Calculations on adsorbed RuO on Ru(10-11) with optB88-vdW//rev-vdW-DF2 (remark: the same calculation in rev-vdW-DF2 missed its lab check) yield a reaction energy of formation from solid ruthenium, gaseous H2O and gaseous H2 of 0.29 eV.